Computed values

compound, space group, system, functional, result, measured
rhombohedral ordered AlP0.5Sb0.5, R3m, "(0001) biaxial strain, ε = -1%", PBE, lowest zone-centre optic mode frequency (negative when imaginary) 73.87 cm-1, -
rhombohedral BiRbO2, R-3m, -, MACE-MPA-0 (machine-learned potential), elastic constant C44 29.22 GPa; isotropic Poisson ratio (VRH) 0.274; v_L (polycrystal) 3.967 km/s; isotropic aggregate V_S 2.214 km/s; Debye temperature (elastic) 273.6 K, -
LuInAl2As4, P4/mmm, -, revPBE, theoretical band gap 0.00 eV, -
GaN (gallium nitride), -, -, PBE, B_0 176 GPa, "bulk modulus 210 GPa (hexagonal, Voigt average of measured single-crystal stiffnesses)"